Calculated properties

K2WBr6 in I4/m by r²SCAN+U+rVV10 shifted to the HSE06 gap => refractive index at 589 nm (across c) 2.30, refractive index at 589 nm (along c) 2.04
Li$_{8}$Bi$_{2}$Po in Immm, No. 71 by r²SCAN shifted to the HSE06 gap+SOC => refractive index at 589 nm (along a) 3.59, refractive index at 589 nm (along b) 3.66, refractive index at 589 nm (along c) 3.63
RbLaCr$_{2}$O$_{8}$ (rubidium lanthanum chromium oxide) in P4/nnc, No. 126 by r²SCAN shifted to the HSE06 gap => refractive index at 589 nm (across c) 2.14, refractive index at 589 nm (along c) 2.13
CsTlUCl$_{6}$ (cesium thallium uranium chloride) in P$\bar{3}$1c, No. 163 by r²SCAN+U shifted to the HSE06 gap => refractive index at 589 nm (across c) 1.76, refractive index at 589 nm (along c) 1.71
TlPSe2S in Immm by r²SCAN+rVV10 shifted to the HSE06 gap => refractive index at 589 nm (along a) 3.16, refractive index at 589 nm (along b) 2.70, refractive index at 589 nm (along c) 2.99
Bi3TiNbO9 in I4mm by r²SCAN shifted to the HSE06 gap+SOC => refractive index at 589 nm (across c) 2.67, refractive index at 589 nm (along c) 2.51
BaZnNpO$_{5}$ (barium zinc neptunium oxide) in C2/c, No. 15 by r²SCAN shifted to the HSE06 gap => refractive index at 589 nm (at 17° from c) 2.00, refractive index at 589 nm (along b) 2.07, refractive index at 589 nm (at 41° from a) 2.10
KSr$_{2}$NbO$_{5}$ (potassium strontium niobium oxide) in Immm, No. 71 by r²SCAN shifted to the HSE06 gap => refractive index at 589 nm (along a) 1.95, refractive index at 589 nm (along b) 1.95, refractive index at 589 nm (along c) 2.03